WMoSeTe3 (P3m1), neutral Te vacancy (site 1 of 3), 24-atom cell, from the pure elements by SCAN (remark: doubtful: it includes the strain energy of another functional's geometry) => formation energy 2.54 eV
RbLuO2 (R-3m), neutral O vacancy, 28-atom cell, from the pure elements by MACE-MPA-0 (machine-learned potential) => formation energy 6.15 eV
C15 YIr₂ (Fd3̄m), neutral Ir antisite on the Y site, 24-atom supercell, Ir-rich conditions by r²SCAN => formation energy 1.15 eV
Y₂Sc₃AlN₆ (C2/m), neutral native N interstitial, pure-element reservoirs, 36-atom supercell by MACE-MPA-0+D3(BJ) (machine-learned potential) => formation energy 2.08 eV
SnGe₇ (Pmm2), neutral Sn monovacancy, 32-atom supercell, Sn-rich conditions by GGA-PBE => formation energy 2.18 eV
CdHgTe₂ (P3m1), neutral Hg antisite on the Cd site, pure-element reservoirs, 36-atom supercell by LDA (remark: doubtful: it includes the strain energy of another functional's geometry) => formation energy 0.29 eV
WGeSi (P4/nmm), neutral H at an interstitial site, pure-element reservoirs, 24-atom supercell by GGA-PBEsol => formation energy 1.09 eV
Al₅P₄As (Cm), neutral Al monovacancy (next to 1 As and 3 P), pure-element reservoirs, 30-atom supercell by GGA-PBEsol (remark: doubtful: it relaxed to a cell whose proportions differ from the given one's by over 8%) => formation energy 4.83 eV
Ga3AlAs2Bi2 (P3m1), neutral Al-on-Ga antisite (site 2 of 3), 32-atom cell, from the pure elements by PBEsol+D3 (remark: doubtful: it includes the strain energy of another functional's geometry) => formation energy -0.14 eV
MoSiC₂ (P6₃mc), neutral Mo monovacancy, pure-element reservoirs, 32-atom supercell by GGA-PBE (remark: doubtful: it includes the strain energy of another functional's geometry) => formation energy 2.33 eV
SnO, neutral O monovacancy in a sheet, 36-atom supercell, O-rich conditions by GGA-PBEsol => formation energy 4.09 eV
GeSi₅N₈ (I4̄), neutral Ge antisite on the Si site (site 2 of 2), pure-element reservoirs, 28-atom supercell by r²SCAN (remark: doubtful: it includes the strain energy of another functional's geometry) => formation energy 2.47 eV